Computed values

When a Cl atom (bonded to Ta, and to Ir of the surface; one of 2 alike) of intact adsorbed TaCl5 on Ir(111) with a quarter monolayer of O adsorbed at fcc hollows in a (2×2) pattern (coverage 0.98 × 10¹⁴ cm⁻²) is calculated with RPBE ΔSCF on r2SCAN+rVV10 geometries (remark: its lab check passed, but had no case like this; at best metastable, as a reacted form is lower; a bond of the surface opens), the core-level Cl 2p3/2 binding energy (from the Fermi level, calibrated to one measured line) is 197.96 eV. We ran RPBE ΔSCF on r2SCAN+rVV10 geometries on a Cl atom (in Cl4Ta; bonded to Ta, and to Mo of the surface; one of 2 alike) of the adsorbed product of the step TaCl5 → TaCl4* + Cl* on adsorbate-free Mo(110) (coverage 0.89 × 10¹⁴ cm⁻²) (remark: its lab check passed, but had no case like this; the product may have lower forms) and found that its core-level Cl 2p3/2 binding energy (from the Fermi level, calibrated to one measured line) is 199.11 eV.